First-principles data

compound	space group	system	theory	calculated bandgap [eV]
rhombohedral MgSSe4Zn4	No. 160	-1.5% biaxial strain in the (10-10) plane	r2SCAN meta-GGA	2.04